Simulation summary

Task: estimate the DFT-LDA result for polar orthorhombic (Pca21) HfO2 with Ag on 6.25% of the cation sites and compensating vacancies on 4.69% of the O sites (stress-free, one quasi-random Hf30Ag2O61 cell, single domain, axis 1 the long one and 3 along the polarization as counted from fluorite) (remark: not checked against measurements; uncertain, as one strain is very soft).
Answer: piezoelectric modulus d33 -3.9 pm/V, piezoelectric modulus d31 24.1 pm/V, piezoelectric modulus d32 -10.0 pm/V, piezoelectric modulus d15 38.3 pm/V and piezoelectric modulus d24 46.6 pm/V

Q: What does r2SCAN meta-GGA give for the polar Pca2₁ phase of ZrO₂ with 6.25 cat.% Sc and H on 3.12% of anion sites (zero external stress, one Zr₃₀Sc₂O₆₂H₂ SQS supercell, one domain, index 1 for the long axis and 3 for the polar axis, pointing along P relative to fluorite) (remark: not checked against measurements)?
A: The piezoelectric modulus d33 is -1.5 pm/V, the piezoelectric modulus d31 is -3.5 pm/V, the piezoelectric modulus d32 is -3.0 pm/V, the piezoelectric modulus d15 is -3.6 pm/V, the piezoelectric modulus d24 is 7.8 pm/V and the thin-film piezoelectric coefficient d33,f along c, substrate-clamped is -3.42 pm/V.

Q: What does DFT-LDA give for the polar Pca2₁ phase of Hf₀.₅Zr₀.₅O₂ with 3.12 cat.% Al and H on 1.56% of anion sites (zero external stress, one Zr₁₆Hf₁₅AlO₆₃H SQS supercell, one domain, index 1 for the long axis and 3 for the polar axis, pointing along P relative to fluorite) (remark: not checked against measurements)?
A: The piezoelectric modulus d33 is -3.5 pm/V, the piezoelectric modulus d31 is -1.1 pm/V, the piezoelectric modulus d32 is -2.3 pm/V, the piezoelectric modulus d15 is -1.8 pm/V, the piezoelectric modulus d24 is 8.3 pm/V and the thin-film piezoelectric coefficient d33,f along c, substrate-clamped is -4.65 pm/V.

Q: What does DFT (PBEsol) give for Pca2₁ HfO₂ with 6.25% Na on cation sites, compensated by vacancies on 4.69% of O sites (zero external stress, one Hf₃₀Na₂O₆₁ SQS supercell, one domain, index 1 for the long axis and 3 for the polar axis, pointing along P relative to fluorite) (remark: not checked against measurements; functionals disagree widely)?
A: The piezoelectric modulus d33 is 0.3 pm/V and the thin-film piezoelectric coefficient d33,f along c, substrate-clamped is -0.04 pm/V.

Task: estimate the HSE06 hybrid DFT result for polar orthorhombic (Pca21) ZrO2 with Se on 3.12% of the anion sites (stress-free, Zr32O62Se2 cell, single domain, axis 1 the long one and 3 along the polarization as counted from fluorite) (remark: not checked against measurements).
Answer: piezoelectric modulus d33 -1.9 pm/V, piezoelectric modulus d31 -2.7 pm/V, piezoelectric modulus d32 -5.1 pm/V, piezoelectric modulus d15 -4.1 pm/V, piezoelectric modulus d24 10.1 pm/V and thin-film piezoelectric coefficient d33,f along c, substrate-clamped -4.43 pm/V

Task: estimate the DFT (PBEsol) result for Pca2₁ Hf₀.₂₅Zr₀.₇₅O₂ with 12.5% Ga on cation sites, compensated by vacancies on 3.12% of O sites (zero external stress, one Zr₂₁Hf₇Ga₄O₆₂ SQS supercell, one domain, index 1 for the long axis and 3 for the polar axis, pointing along P relative to fluorite) (remark: not checked against measurements; the polar phase is strongly distorted; uncertain, as one strain is very soft).
Answer: piezoelectric modulus d33 -2.3 pm/V, piezoelectric modulus d31 0.6 pm/V, piezoelectric modulus d32 -5.0 pm/V, piezoelectric modulus d15 -1.2 pm/V and piezoelectric modulus d24 15.5 pm/V

Task: estimate the DFT-LDA result for wurtzite GaN with P on 8.33% of the anion sites (stress-free, Ga48P4N44 cell, single domain) (remark: the same calculation in r2SCAN+rVV10 missed its lab check).
Answer: piezoelectric modulus d33 2.6 pm/V, piezoelectric modulus d31 -1.4 pm/V, piezoelectric modulus d15 -3.1 pm/V and thin-film piezoelectric coefficient d33,f along c, substrate-clamped 1.97 pm/V

Task: estimate the r2SCAN meta-GGA result for polar orthorhombic (Pca21) HfO2 with Eu on 18.8% of the cation sites and compensating vacancies on 4.69% of the O sites (stress-free, one quasi-random Hf26Eu6O61 cell, single domain, axis 1 the long one and 3 along the polarization as counted from fluorite) (remark: not checked against measurements; the polar phase is strongly distorted; a more distorted form of the stress-free polar phase is lower; functionals disagree widely).
Answer: piezoelectric modulus d33 -14.4 pm/V and thin-film piezoelectric coefficient d33,f along c, substrate-clamped -6.13 pm/V

Task: estimate the DFT-LDA result for wz-Al₀.₆₇Sc₀.₃₃N alloyed with As at an anion fraction of 8.33% (zero pressure, one Al₃₂Sc₁₆N₄₄As₄ SQS, single-domain state) (remark: the same calculation in r2SCAN+rVV10 missed its lab check).
Answer: piezoelectric modulus d33 12.9 pm/V, piezoelectric modulus d31 -4.9 pm/V, piezoelectric modulus d15 -3.3 pm/V and thin-film piezoelectric coefficient d33,f along c, substrate-clamped 8.02 pm/V

Task: estimate the r2SCAN meta-GGA result for polar orthorhombic (Pca2_1) Hf₀.₅Zr₀.₅O₂, Gd on 6.25% of cation sites, Ti on 3.12% of cation sites, compensating O vacancies on 1.56% of O sites (zero external stress, one Zr₁₅Hf₁₄Gd₂TiO₆₃ SQS supercell, one domain, index 1 for the long axis and 3 for the polar axis, pointing along P relative to fluorite) (remark: not checked against measurements; uncertain, as one strain is very soft; functionals disagree widely).
Answer: piezoelectric modulus d33 -1.2 pm/V

Q: What does DFT-LDA give for polar orthorhombic (Pca21) ZrO2 with Ge on 3.12% of the cation sites and Sn on 3.12% of the cation sites (stress-free, one quasi-random Zr30GeSnO64 cell, single domain, axis 1 the long one and 3 along the polarization as counted from fluorite) (remark: not checked against measurements)?
A: The piezoelectric modulus d33 is -3.6 pm/V, the piezoelectric modulus d31 is -2.5 pm/V, the piezoelectric modulus d32 is -2.9 pm/V, the piezoelectric modulus d15 is -3.1 pm/V, the piezoelectric modulus d24 is 9.8 pm/V and the thin-film piezoelectric coefficient d33,f along c, substrate-clamped is -5.35 pm/V.

Q: What does DFT (PBEsol) give for the polar Pca2₁ phase of Hf₀.₂₅Zr₀.₇₅O₂ with 6.25 cat.% Ti (zero external stress, one Zr₂₃Hf₇Ti₂O₆₄ SQS supercell, one domain, index 1 for the long axis and 3 for the polar axis, pointing along P relative to fluorite) (remark: not checked against measurements)?
A: The piezoelectric modulus d33 is -2.6 pm/V, the piezoelectric modulus d31 is -5.3 pm/V, the piezoelectric modulus d32 is -3.1 pm/V, the piezoelectric modulus d15 is -5.7 pm/V, the piezoelectric modulus d24 is 9.1 pm/V and the thin-film piezoelectric coefficient d33,f along c, substrate-clamped is -5.00 pm/V.